Compound; Symmetry; Case; expt.; Theory; Result
Y2UFe6Ru3B6; R-3m; -; -; r2SCAN; "max. atomic moment 2.15 μ_B; volume magnetization μ_0M 0.49 T; spin polarization ratio at the Fermi energy (absolute value) 54 %"
GdZrO4; P-1; -; -; r2SCAN; "theoretical density 6.58 g/cc; energy relative to competing phases 87 meV/atom; energy of cohesion 6.88 eV per atom"
Zn7FeScO10; Pm; -; -; r²SCAN+U; mean atomic volume 12 Å^3/atom
RuCu3Si3; R3; -; -; r2SCAN; mean atomic volume 13 Å^3/atom
CoNi2Cu; P4/mmm; -; -; r2SCAN; net spin moment 0.8 Bohr magnetons per atom
Pb3TiO6; Cmc2_1; -; -; r²SCAN+rVV10; enthalpy of formation -1.8 eV per atom
Sc3HfIrPt3BiSb3; R3m; -; -; the RPA on the bulk modulus (on r²SCAN's orbitals); random phase approximation (RPA) bulk modulus B 134 GPa
KSr9Ti6V4N20; P1; -; -; r2SCAN; incompressibility 127 GPa
CuGeNbO5; P3; no spin; -; r2SCAN; mean atomic volume 11 Å^3/atom
WBi3; P2/m; -; -; r²SCAN+rVV10; calculated E_gap 0.0 eV
NaLi7I8; Fm-3m; -; -; r2SCAN; net spin moment 0.0 Bohr magnetons per atom
Fe13Si2; P-1; (010) face; -; r2SCAN; work function Φ 4.3 eV
Nb5Ge2; P2_1/m; without spin polarization; -; r2SCAN; mean atomic volume 17 Å^3/atom
MnF3; C2/c; -; ordered moment = 4 μB (monoclinic, for Mn, 4.2 K); HSE06; "max. atomic moment 3.27 μ_B; volume magnetization μ_0M 0.85 T; energy advantage of parallel spin alignment over the best alternative arrangement 0.0 meV per magnetic atom"
GaCr2VN2; P-6m2; double counting: fixed, bands: r2scan, kelvin: 600; -; r²SCAN+DMFT at 600 K with a fixed double counting; smaller of the magnetic-ion shares of the valence and conduction band edge states in DMFT, taken as 0 when no gap exists or a wide band sets it 0.00 %
InCrO2; R-3m; -; -; r²SCAN+U; enthalpy of formation -1.9 eV per atom
TaFe2; Fd-3m; (210) face; -; r2SCAN; specific surface energy 3.0 J m-2
ScS2; P2/c; -; -; r²SCAN+rVV10; calculated E_g (direct) 0.91 eV
FeO; C2/c; -; FeO (NaCl type, Fm-3m): bulk modulus = 153 GPa; r²SCAN+U; incompressibility 152 GPa
MgV3Si2O8; Cmcm; (111) face; -; r²SCAN+U; specific surface energy 1.9 J m-2
Ag3GaSnO5; P-1; without spin polarization; -; r²SCAN+rVV10; "theoretical density 7.40 g/cc; energy of cohesion 4.22 eV per atom"
Fe2MoO6; R3m; -; -; r²SCAN+U; mean atomic volume 14 Å^3/atom
LaFe5P3; Cmcm; -; -; r2SCAN; "G-modulus 64 GPa; elastic modulus 162 GPa"
Zr3Mo3B2CN3; Amm2; -; -; r2SCAN; "theoretical density 7.85 g/cc; energy relative to competing phases 85 meV/atom; energy of cohesion 6.81 eV per atom; density of states at the Fermi level 0.34 per eV per atom"